Crystal & Symmetry & System & Theory & Remark & (PF/τ)_max (300 K) [×10¹⁰ W/(m K² s)] & (PF/τ)_max (600 K) [×10¹⁰ W/(m K² s)] & (PF/τ)_max (900 K) [×10¹⁰ W/(m K² s)] \\
\hline
Rb2TiF6 (rubidium hexafluorotitanate(IV)) & #186 & holes & r2SCAN+SOC & The holes are so heavy that they may hop rather than move in bands, which the calculation assumes & 6.1 & 5.9 & 5.3 \\
InSbS & #8 & holes & HSE06+SOC & - & 8.5 & 18 & 30 \\
CuAlOSe & #129 & electrons & HSE06+SOC & - & 3.7 & 10 & 10 \\
Ba2YInTe5 & Cmc21 & holes & r2SCAN+SOC & The undoped crystal's own electrons and holes change the coefficient by 10 μV/K or more up to 10¹⁸ per cm³ at 900 K, and the second set's often at heavier doping and lower temperature too. Those values hang on the gap, and on giving electrons and holes the same relaxation time. r2SCAN usually makes a gap too narrow. HSE06 gives these bands a gap of 1.14 eV & 4.5 & 11 & 16 \\
PdTeI2 & P-1 & electrons & HSE06+SOC & - & 9.0 & 26 & 44 \\
Zn2InSbO6 & R3 & electrons & r2SCAN+SOC & - & 2.0 & 5.4 & 9.8 \\
ScAsS3 & #62 & holes & HSE06+SOC & - & 10 & 16 & 22 \\
KSmTe2 & #166 & electrons & HSE06 & - & 13 & 36 & 63 \\